the reaction TiCl4(g) + 2 SiHCl3(g) + 4 H2(g) → TiSi2(s) + 10 HCl(g) was studied in CCSD(T) with measured sublimation enthalpies and rev-vdW-DF2's formation energy of the solid, where its reaction enthalpy at 298 K equals 6.74 eV. the reaction 2 Ru(chd)(CO)3(g) + 3 SiH4(g) → Ru2Si3(s) + 2 C6H6(g) + 6 CO(g) + 8 H2(g) (chd: 1,3-cyclohexadiene) was studied in ωB97M(2) with measured sublimation enthalpies and rev-vdW-DF2's formation energy of the solid (remark: the same calculation in ωB97M-V missed its lab check), where its reaction enthalpy at 298 K equals 0.45 eV. the reaction 2 Rh(acac)(CO)2(g) + 5 Al(CH3)3(g) → Rh2Al5(s) + 2 CH3CCC(CH3)O(g) + 13/2 C2H2(g) + 6 CO(g) + 17 H2(g) (acac: acetylacetonate) was studied in ωB97M-V with measured sublimation enthalpies and rev-vdW-DF2's formation energy of the solid (remark: this method missed its lab check), where its reaction enthalpy at 298 K equals 21.57 eV. the reaction Rh(CH2CHCHCH2)Cp(g) + 9 NH3(g) → Rh(s) + 9 HCN(g) + 29/2 H2(g) was studied in ωB97M(2) with measured sublimation enthalpies (remark: the same calculation in ωB97M-V missed its lab check), where its reaction enthalpy at 298 K equals 14.65 eV. Within ωB97M(2) with measured sublimation enthalpies and rev-vdW-DF2's formation energy of the solid, the reaction Ni(iPr-dad)2(g) + 2 SiH4(g) → NiSi2(s) + iPr-dad(g) + CH3CHCH2(g) + CH2CCH2(g) + 2 HCN(g) + 6 H2(g) (iPr-dad: 1,4-diisopropyl-1,4-diazabutadiene) (remark: the same calculation in ωB97M-V missed its lab check) is found to have a reaction enthalpy at 298 K of 3.94 eV. Within ωB97M-V with measured sublimation enthalpies and rev-vdW-DF2's formation energy of the solid, the reaction RuH2(PF3)4(g) + SiH3N(CH3)2(g) → RuSi(s) + 4 PF3(g) + CH3NCH2(g) + 3 H2(g) (remark: this method missed its lab check) is found to have a reaction enthalpy at 298 K of 1.98 eV. the reaction MoCl5(g) + 5 Zn(C2H5)2(g) → Mo(s) + 5 Zn(C2H5)Cl(g) + 5 C2H4(g) + 5/2 H2(g) was studied in ωB97M(2) with measured sublimation enthalpies (remark: the same calculation in ωB97M-V missed its lab check), where its reaction enthalpy at 298 K equals -1.78 eV. the reaction MoO2Cl2(g) + 5/3 Si3H8(g) → MoSi2(s) + SiCl2(g) + 2 SiO(g) + 20/3 H2(g) was studied in ωB97M(2) with measured sublimation enthalpies and rev-vdW-DF2's formation energy of the solid (remark: the same calculation in ωB97M-V missed its lab check), where its reaction enthalpy at 298 K equals -0.14 eV. the reaction Ru(C6H6)(chd)(g) + AlCl3(g) + 1/2 H2(g) → RuAl(s) + 2 C6H6(g) + 3 HCl(g) (chd: 1,3-cyclohexadiene) was studied in ωB97M(2) with measured sublimation enthalpies and rev-vdW-DF2's formation energy of the solid (remark: the same calculation in ωB97M-V missed its lab check), where its reaction enthalpy at 298 K equals 1.39 eV. the reaction Ru(PF3)5(g) + 5/3 O3(g) → Ru(s) + 5 POF3(g) was studied in CCSD(T) with measured sublimation enthalpies, where its reaction enthalpy at 298 K equals -15.67 eV. the reaction RhF6(g) + 4 [Al(CH3)2Cl]2(g) + 9/2 H2(g) → RhAl(s) + 4 Al(CH3)Cl2(g) + 3 Al(CH3)F2(g) + 9 CH4(g) was studied in ωB97M-V with measured sublimation enthalpies and rev-vdW-DF2's formation energy of the solid (remark: this method missed its lab check), where its reaction enthalpy at 298 K equals -19.94 eV. Within ωB97M(2) with measured sublimation enthalpies and rev-vdW-DF2's formation energy of the solid, the reaction Co(Me-amd)2(g) + SiHCl3(g) → CoSi(s) + 2 CH3NCNCH3(g) + C2H4(g) + 3 HCl(g) (Me-amd: N,N'-dimethylacetamidinate) (remark: the same calculation in ωB97M-V missed its lab check) is found to have a reaction enthalpy at 298 K of 3.64 eV. the reaction Ir(acac)3(g) + 5/8 chd(g) → Ir(s) + 9/8 C6H6(g) + 29/8 CH3CHO(g) + 19/8 CH2CO(g) (acac: acetylacetonate, chd: 1,3-cyclohexadiene) was studied in ωB97M-V with measured sublimation enthalpies (remark: this method missed its lab check), where its reaction enthalpy at 298 K equals 3.74 eV. the reaction Ni(acac)2(g) + SiH2Cl2(g) → NiSi(s) + 3 C2H2(g) + 4 CO(g) + 4 H2(g) + 2 HCl(g) (acac: acetylacetonate) was studied in ωB97M-V with measured sublimation enthalpies and rev-vdW-DF2's formation energy of the solid (remark: this method missed its lab check), where its reaction enthalpy at 298 K equals 10.93 eV. the reaction 3 Mo(C6H6)2(g) + 2 SiH3Cl(g) → Mo3Si(s) + 6 C6H6(g) + SiCl2(g) + 3 H2(g) was studied in CCSD(T) with measured sublimation enthalpies and rev-vdW-DF2's formation energy of the solid, where its reaction enthalpy at 298 K equals -4.98 eV. the reaction Ti(CH3CH(CH3)O)4(g) + 3 AlH3(N(CH3)3)(g) → Al3Ti(s) + 3 N(CH3)3(g) + 4 CH3C(CH3)O(g) + 13/2 H2(g) was studied in ωB97M(2) with measured sublimation enthalpies and rev-vdW-DF2's formation energy of the solid (remark: the same calculation in ωB97M-V missed its lab check), where its reaction enthalpy at 298 K equals 5.36 eV. the reaction NiCp(NO)(g) + AlI3(g) + 9/2 H2(g) → NiAl(s) + CpH(g) + NH3(g) + H2O(g) + 3 HI(g) was studied in ωB97M-V with measured sublimation enthalpies and rev-vdW-DF2's formation energy of the solid (remark: this method missed its lab check), where its reaction enthalpy at 298 K equals -3.12 eV. the reaction Ti(CH3CH(CH3)O)4(g) + 5 AlH3(N(CH3)3)(g) → TiAl(s) + 4 AlH2(CH3CH(CH3)O)(g) + 5 N(CH3)3(g) + 7/2 H2(g) was studied in ωB97M(2) with measured sublimation enthalpies and rev-vdW-DF2's formation energy of the solid (remark: the same calculation in ωB97M-V missed its lab check), where its reaction enthalpy at 298 K equals 3.74 eV. the reaction NbCl₅(g) + 13/8 Si₂H₆(g) → NbSi₂(s) + 5/4 SiCl₄(g) + 39/8 H₂(g) was studied in CCSD(T) with measured sublimation enthalpies and rev-vdW-DF2's formation energy of the solid, where its reaction enthalpy at 298 K equals -3.96 eV. the reaction 3 Ir(EtCp)(cod)(g) + 5 SiH4(g) → Ir3Si5(s) + 3 cyclo[C(CHCH3)CHCHCHCH](g) + 3 CHCCCH(g) + 6 C2H2(g) + 41/2 H2(g) (cod: 1,5-cyclooctadiene) was studied in CCSD(T) with measured sublimation enthalpies and rev-vdW-DF2's formation energy of the solid, where its reaction enthalpy at 298 K equals 24.05 eV. Within ωB97M(2) with measured sublimation enthalpies and rev-vdW-DF2's formation energy of the solid, the reaction 3 [Al(N(CH3)2)3]2(g) + 4 Ti(CH3)Cl3(g) → TiAl2(s) + 4 Al(N(CH3)2)2(CH3)(g) + 3 TiCl4(g) + 10 CH3NCH2(g) + 5 H2(g) (remark: the same calculation in ωB97M-V missed its lab check) is found to have a reaction enthalpy at 298 K of 18.21 eV. Within ωB97M(2) with measured sublimation enthalpies and rev-vdW-DF2's formation energy of the solid, the reaction PtCl2(CO)2(g) + Si2H6(g) → PtSi(s) + SiCl2(g) + 2 CO(g) + 3 H2(g) (remark: the same calculation in ωB97M-V missed its lab check) is found to have a reaction enthalpy at 298 K of -1.34 eV.